Calculated properties

When an Ag atom dissolved interstitially in amorphous GeSe$_{2}$ (ground-state site in each structural model, averaged over models) is calculated with DD-PBE0 on r2SCAN geometries (remark: not checked against measurements; a learned potential made the glass; the guest binds to a flaw of the glass in some cells; a charge between them is left out, as it didn't stay on the guest), the transition level above valence band (+1/-1) is 0.91 eV. When N on P's site next to a vacancy of P in zinc-blende InP (space group F-43m) (in its lowest form at each charge) is calculated with DFT-HSE06, the transition level above valence band (+1/-1) is 1.00 eV, the pressure coefficient of the transition level's height above the valence band (+1/-1) is -50 meV/GPa and the pressure coefficient of the transition level's depth below the conduction band (+1/-1) is 139 meV/GPa.